First-principles data

Task: estimate the r²SCAN result for HfRuIrIn (F-43m, cubic).
Answer: resistivity temperature coefficient α at 300 K 0.36 % per K, ρ(77 K) 2.2 μΩ·cm, resistivity of a 8 nm nanowire along the most favorable of the three axes at 300 K 110 μΩ·cm, 300 K current-weighted mean free path of conduction electrons 91 nm, Drude scattering time τ at 300 K 140 fs and electronic part of the thermal conductivity at 300 K derived from the electrical resistivity via the W–F law 52 W/m-K

Q: What does PBEsol + spin-orbit coupling give for PtSbSe (P2_13, cubic)?
A: The resistivity temperature coefficient α at 300 K is 0.35 % per K, the ρ(77 K) is 9.3 μΩ·cm, the resistivity of a 8 nm nanowire along the most favorable of the three axes at 300 K is 85 μΩ·cm, the 300 K current-weighted mean free path of conduction electrons is 5.8 nm, the Drude scattering time τ at 300 K is 9.3 fs and the electronic part of the thermal conductivity at 300 K derived from the electrical resistivity via the W–F law is 15 W/m-K.

Q: What does PBEsol + spin-orbit coupling give for rocksalt scandium monoantimonide?
A: The resistivity temperature coefficient α at 300 K is 0.37 % per K, the ρ(77 K) is 2.2 μΩ·cm, the resistivity of a 8 nm nanowire along the most favorable of the three axes at 300 K is 49 μΩ·cm, the 300 K current-weighted mean free path of conduction electrons is 24 nm, the Drude scattering time τ at 300 K is 34 fs and the electronic part of the thermal conductivity at 300 K derived from the electrical resistivity via the W–F law is 46 W/m-K.

Q: What does r²SCAN give for Ca3Ir4Ge4 (I-43m, cubic)?
A: The resistivity temperature coefficient α at 300 K is 0.36 % per K, the ρ(77 K) is 32 μΩ·cm, the resistivity of a 8 nm nanowire along the most favorable of the three axes at 300 K is 220 μΩ·cm, the 300 K current-weighted mean free path of conduction electrons is 2.9 nm, the Drude scattering time τ at 300 K is 6.2 fs and the electronic part of the thermal conductivity at 300 K derived from the electrical resistivity via the W–F law is 4.1 W/m-K.

Q: What does r²SCAN give for Zr5Ir3 (P6_3/mcm, hexagonal)?
A: The resistivity temperature coefficient α at 300 K is 0.35 % per K, the ρ(77 K) is 22 μΩ·cm, the resistivity of a 8 nm nanowire along the most favorable of the three axes at 300 K is 68 μΩ·cm, the 300 K current-weighted mean free path of conduction electrons is 1.8 nm, the Drude scattering time τ at 300 K is 5.7 fs and the electronic part of the thermal conductivity at 300 K derived from the electrical resistivity via the W–F law is 6.3 W/m-K.

Q: What does r²SCAN give for Y4Mg3In (R-3m, rhombohedral)?
A: The resistivity temperature coefficient α at 300 K is 0.36 % per K, the ρ(77 K) is 8.4 μΩ·cm, the resistivity of a 8 nm nanowire along the most favorable of the three axes at 300 K is 69 μΩ·cm, the 300 K current-weighted mean free path of conduction electrons is 4.5 nm, the Drude scattering time τ at 300 K is 13 fs and the electronic part of the thermal conductivity at 300 K derived from the electrical resistivity via the W–F law is 15 W/m-K.

Task: estimate the r²SCAN result for DyZn2 (Imma, orthorhombic).
Answer: resistivity temperature coefficient α at 300 K 0.35 % per K, ρ(77 K) 6.6 μΩ·cm, resistivity of a 8 nm nanowire along the most favorable of the three axes at 300 K 37 μΩ·cm, 300 K current-weighted mean free path of conduction electrons 4.8 nm, Drude scattering time τ at 300 K 8.0 fs and electronic part of the thermal conductivity at 300 K derived from the electrical resistivity via the W–F law 22 W/m-K

Task: estimate the r²SCAN result for SrAg5 (P6/mmm, hexagonal).
Answer: resistivity temperature coefficient α at 300 K 0.34 % per K, ρ(77 K) 1.7 μΩ·cm, resistivity of a 8 nm nanowire along the most favorable of the three axes at 300 K 12 μΩ·cm, 300 K current-weighted mean free path of conduction electrons 15 nm, Drude scattering time τ at 300 K 15 fs and electronic part of the thermal conductivity at 300 K derived from the electrical resistivity via the W–F law 94 W/m-K

Task: estimate the r²SCAN result for ThCoGa (P-62m, hexagonal).
Answer: resistivity temperature coefficient α at 300 K 0.35 % per K, ρ(77 K) 11 μΩ·cm, resistivity of a 8 nm nanowire along the most favorable of the three axes at 300 K 49 μΩ·cm, 300 K current-weighted mean free path of conduction electrons 3.1 nm, Drude scattering time τ at 300 K 8.5 fs and electronic part of the thermal conductivity at 300 K derived from the electrical resistivity via the W–F law 13 W/m-K

Task: estimate the PBEsol + spin-orbit coupling result for CaIr2Ge2 (I4/mmm, tetragonal).
Answer: resistivity temperature coefficient α at 300 K 0.36 % per K, ρ(77 K) 2.9 μΩ·cm, resistivity of a 8 nm nanowire along the most favorable of the three axes at 300 K 27 μΩ·cm, 300 K current-weighted mean free path of conduction electrons 11 nm, Drude scattering time τ at 300 K 17 fs and electronic part of the thermal conductivity at 300 K derived from the electrical resistivity via the W–F law 42 W/m-K

Task: estimate the r²SCAN result for B2 TiRu (Pm-3m).
Answer: resistivity temperature coefficient α at 300 K 0.40 % per K, ρ(77 K) 0.47 μΩ·cm, resistivity of a 8 nm nanowire along the most favorable of the three axes at 300 K 26 μΩ·cm, 300 K current-weighted mean free path of conduction electrons 38 nm, Drude scattering time τ at 300 K 42 fs and electronic part of the thermal conductivity at 300 K derived from the electrical resistivity via the W–F law 140 W/m-K

Q: What does r²SCAN give for tungsten digermanide (Pnma, orthorhombic)?
A: The resistivity temperature coefficient α at 300 K is 0.38 % per K, the ρ(77 K) is 4.5 μΩ·cm, the resistivity of a 8 nm nanowire along the most favorable of the three axes at 300 K is 92 μΩ·cm, the 300 K current-weighted mean free path of conduction electrons is 22 nm, the Drude scattering time τ at 300 K is 50 fs and the electronic part of the thermal conductivity at 300 K derived from the electrical resistivity via the W–F law is 20 W/m-K.

Task: estimate the PBEsol + spin-orbit coupling result for L12 YPt3.
Answer: resistivity temperature coefficient α at 300 K 0.35 % per K, ρ(77 K) 3.3 μΩ·cm, resistivity of a 8 nm nanowire along the most favorable of the three axes at 300 K 27 μΩ·cm, 300 K current-weighted mean free path of conduction electrons 9.0 nm, Drude scattering time τ at 300 K 14 fs and electronic part of the thermal conductivity at 300 K derived from the electrical resistivity via the W–F law 43 W/m-K

Task: estimate the r²SCAN result for MgRh6As4 (P-6m2, hexagonal).
Answer: resistivity temperature coefficient α at 300 K 0.36 % per K, ρ(77 K) 13 μΩ·cm, resistivity of a 8 nm nanowire along the most favorable of the three axes at 300 K 99 μΩ·cm, 300 K current-weighted mean free path of conduction electrons 3.0 nm, Drude scattering time τ at 300 K 8.5 fs and electronic part of the thermal conductivity at 300 K derived from the electrical resistivity via the W–F law 9.4 W/m-K

Task: estimate the PBEsol + spin-orbit coupling result for Rb2Hg7 (P-3m1, trigonal).
Answer: resistivity temperature coefficient α at 300 K 0.34 % per K, ρ(77 K) 13 μΩ·cm, resistivity of a 8 nm nanowire along the most favorable of the three axes at 300 K 73 μΩ·cm, 300 K current-weighted mean free path of conduction electrons 4.7 nm, Drude scattering time τ at 300 K 5.8 fs and electronic part of the thermal conductivity at 300 K derived from the electrical resistivity via the W–F law 14 W/m-K

Task: estimate the r²SCAN result for α-elemental magnesium.
Answer: resistivity temperature coefficient α at 300 K 0.38 % per K, ρ(77 K) 0.52 μΩ·cm, resistivity of a 8 nm nanowire along the most favorable of the three axes at 300 K 13 μΩ·cm, 300 K current-weighted mean free path of conduction electrons 27 nm, Drude scattering time τ at 300 K 22 fs and electronic part of the thermal conductivity at 300 K derived from the electrical resistivity via the W–F law 180 W/m-K